Simulation summary

GGA-PBEsol gives magnesium zirconium oxide (Mg2ZrO4) in Imma, no. 74 an electron effective mass of 1.13 m_e. r2SCAN+D3(BJ) gives ScSbSe2Te in R3m, no. 160 a lowest optical phonon at the zone centre (negative if imaginary) of 48.68 cm⁻¹. PET-OMat-S (machine-learned potential) gives potassium europium nickel arsenide (KEuNi2As2) in P-3m1, no. 164 a formation energy of -0.57 eV/atom. DFT-LDA predicts that WReSe2Te2 in P3m1, no. 156 (remark: doubtful: it includes the strain energy of another functional's geometry) has a formation energy of -0.12 eV/atom. SevenNet-l3i5 (machine-learned potential) predicts that RuVCN in P3m1, no. 156 has a volume of 9.7 Å³/atom. GGA-PBEsol predicts that LiAlPI in P63mc (-2% biaxial strain in the (0001) plane) has a calculated band gap of 0.00 eV. GGA-PBE gives Co3Pd2Ni3 in Pm (+1% biaxial strain in the (001) plane) a calculated band gap of 0.00 eV. GFN1-xTB (tight binding) predicts that Ga6N5P in Cm, no. 8 (+3% uniaxial deformation along [010]) has a volume of 14.8 Å³/atom. GGA-PBE gives intermetallic Mn3Al in I4/mmm, no. 139 ((001) plane strained biaxially by +1%) a magnetic moment of 0.32 μB/atom. GGA-PBEsol gives tin silicide (SnSi2) in P3m1, no. 156 (lattice fixed to that of GeSi2) a density of states within about 0.2 eV of the Fermi level of 0.113 states/eV per atom. GGA-PBEsol predicts that ordered Sn0.25Ge0.5Si0.25O2 in Imm2, no. 44 has a bulk modulus of 228 GPa. GGA-PBEsol predicts that silver tungsten oxide (Ag2W3O9) in P-3m1, no. 164 has a density of states within about 0.4 eV of the Fermi level of 0.179 states/eV per atom. GGA-PBE gives ordered In0.25Ga0.25Al0.5As0.5Sb0.5 in Cc, no. 9 an energy relative to the Fmm2 order of -4.125 meV/atom. PET-OMat-S (machine-learned potential) gives Nb2Si3C3Sn2 in R3m, no. 160 a lowest optical phonon at the zone centre (negative if imaginary) of -57.99 cm⁻¹. PET-OMat-S (machine-learned potential) predicts that CdHgSSe in Pmm2 has a volume of 28.4 Å³/atom. GGA-PBE gives Zr3GeO8 in C2/m, no. 12 a static dielectric constant of 60.9.